First-principles data

| Formula | Case | Method | Remark | Result |
|---|---|---|---|---|
| substitutional Cl at the O site in a-InGaZnO with In:Ga:Zn = 1:3:2 | O site with Ga–O = 1.89 Å and Zn–O = 1.99, 1.99, 2.00 Å before defect formation | HSE06 (relaxed in HSE06) | a learned potential made the glass; not checked against measurements; one site in one model; the ion has left its site, so it's more like an interstitial near a neutral vacancy; includes a lasting rearrangement of the glass | Ec − ε(+/-) -0.68 eV |
| self-trapped hole center in the peroxide configuration (q = +2) in a low-density (5.53 g/cm³) a-InGaZnO4 model | on atoms within a few Å of an O site at the VBM, initially bonded to Zn (1.89 Å), Zn (1.91 Å) and In (2.13 Å) | r2SCAN | a learned potential made the glass; not checked against measurements, and a related check on crystals missed; one site in one model; the holes would rather be in the valence band | Ec − ε(2+/0) 1.66 eV; ε(2+/0) − Ev -0.41 eV |
| N on O's site in amorphous In-Ga oxide (In:Ga = 1:1) | at an O site originally bonded to Ga at 1.89 Å, Ga at 1.92 Å, In at 2.16 Å, Ga at 2.20 Å | r2SCAN | a learned potential made the glass; not checked against measurements, and a related check on crystals missed; a single hole may be bound too weakly; one site in one model | Ec − ε(0/-) 0.82 eV; ε(0/-) − Ev 0.93 eV |
| hydrogen interstitial (H_i) in a-In-Ga-Zn-O with In:Ga:Zn = 3:1:1 | model 4 (168 atoms/cell) | HISS | a learned potential made the glass; not checked against measurements | position of the (+1/-1) defect level below the bottom of the conduction band (energetically most favourable site for each charge, hydride centres only at -1) -0.76 eV; depth of the thermodynamic transition level ε(+1/-1) below the CBM, using the most stable site for each charge -0.52 eV |